GGA-PBEsol predicts that an ultrathin sheet of indium gallium aluminum selenide (In2GaAlSe6) (+3% in-plane biaxial strain) has an average electron effective mass of 0.33 m₀.

rVV10 gives In2Ge2O5 (space group P-3m1) an average electron effective mass of 0.16 m₀.

GGA-PBE predicts that Sc3AlO6 (space group R3) (remark: doubtful) has an average electron effective mass of 2.67 m₀.

GGA-PBEsol predicts that zirconium titanate (ZrTiO4) (space group P2/c, monoclinic) (+2% equibiaxial strain in (010)) has an average electron effective mass of 0.72 m₀.

GGA-PBEsol gives Mg3SSe2 (space group Cmc21, orthorhombic) ((010) plane strained biaxially by +1.5%, remaining dimensions unchanged) an average electron effective mass of 0.21 m₀.

rev-vdW-DF2 predicts that B1 magnesium monoxide has an average electron effective mass of 0.35 m₀.

WC predicts that TiBrCl (space group P4/nmm) (remark: doubtful) has an average electron effective mass of 1.09 m₀.

GGA-PBE gives lanthanum yttriate (LaYO3) (space group P3m1, trigonal) (-2.25% [1-100] uniaxial strain) (remark: doubtful: the k-points may have missed a band edge, or a crossing of bands) an average electron effective mass of 1.02 m₀.

optB88-vdW predicts that Ge2MgO5Zr (space group P3m1, trigonal) (-0.75% equibiaxial strain in (0001)) (remark: doubtful) has an average electron effective mass of 0.71 m₀.

GGA-PBE gives 8H-SiC (space group P63mc) (-1.6% uniaxial strain along [1-100]) an average electron effective mass of 0.38 m₀. As measured, unstrained SiC (phase not stated) has an electron mass of 0.6 m_e.

r²SCAN predicts that GeSiP2O (space group Cc) has an average electron effective mass of 0.40 m₀.

GGA-PBEsol gives SrCaHf2O6 (space group Amm2) an average electron effective mass of 0.64 m₀.

GGA-PBE gives Bi2FeAlO6 (space group R3) (+2% uniaxial strain along [0001]) (remark: doubtful) an average electron effective mass of 6.34 m₀.

GGA-PBE gives GeO4Si (space group Cc, monoclinic) (-0.8% equibiaxial strain in (001)) an average electron effective mass of 0.56 m₀.

revPBE gives lanthanum bismuth aluminum oxide (LaBiAl2O6) (space group P-3m1, trigonal) an average electron effective mass of 0.48 m₀.

GGA-PBE gives orthorhombic perovskite barium metatitanate an average electron effective mass of 0.84 m₀. In the lab, BaTiO3 (phase not stated) shows an electron mass of 10 m_e (smallest effective mass, slightly oxygen-deficient).

GGA-PBE predicts that barium zirconium titanium oxide (Ba2ZrTiO6) (space group P4/mmm, tetragonal) has an average electron effective mass of 0.63 m₀.

GLLB-SC predicts that M'-YTaO4 (space group P2/c) (-2.25% biaxial strain in the (001) plane) has an average electron effective mass of 2.41 m₀.

LDA predicts that rubidium bismuth fluoride (RbBiF4) (space group R-3m, rhombohedral) (remark: doubtful) has an average electron effective mass of 1.25 m₀.

LDA gives antiperovskite Ca3NSb (remark: doubtful: the gap is so narrow that the bands may be inverted) an average electron effective mass of 0.12 m₀.

r²SCAN predicts that magnesium cadmium tin oxide (MgCdSn2O6) (space group R3, rhombohedral) has an average electron effective mass of 0.26 m₀.

GGA-PBE gives gallium aluminum phosphide (GaAl5P6) (space group P3m1, trigonal) (at the lattice parameters of GaAl5As6) an average electron effective mass of 0.14 m₀.

GGA-PBE predicts that scandium yttrium aluminum oxide (ScYAl2O6) (space group P-3m1, trigonal) (-3% equibiaxial strain in (0001)) (remark: doubtful) has an average electron effective mass of 1.22 m₀.

SCAN predicts that an ultrathin sheet of HO3PSn has an average electron effective mass of 1.50 m₀.

PBE+D3 gives beta-trisilicon tetranitride (under +1.5% shear between [11-20] and [1-100]) an average electron effective mass of 0.49 m₀. Measurements on Si3N4 (amorphous) find an electron mass of 0.5 m_e (film, approximate value).

GGA-PBE predicts that indium gallium aluminum nitride (InGaAl2N4) (space group P3m1, trigonal) (+2% equibiaxial strain in (11-20)) has an average electron effective mass of 0.21 m₀.

r2SCAN+D3(BJ) gives S2Se2SnTi (space group P3m1, trigonal) an average electron effective mass of 0.69 m₀.

GGA-PBE gives Ge3Si13 (space group Cm, monoclinic) (-1% [100] uniaxial strain) (remark: doubtful) an average electron effective mass of 0.28 m₀.

rVV10 predicts that lead tin oxide (PbSnO2) (space group Cmc21, orthorhombic) has an average electron effective mass of 0.28 m₀.

GGA-PBEsol gives sodium monoxide (Na2O) (space group Pn-3m, cubic) (at the lattice parameters of Ag2O) an average electron effective mass of 0.23 m₀.

GGA-PBEsol predicts that scandium sesquioxide (Sc2O3) (space group C2/m, monoclinic) (at the lattice parameters of In2O3) (remark: doubtful) has an average electron effective mass of 3.77 m₀.

PBEsol+U+D3 predicts that AuO3S (space group P21/m, monoclinic) has an average electron effective mass of 0.51 m₀.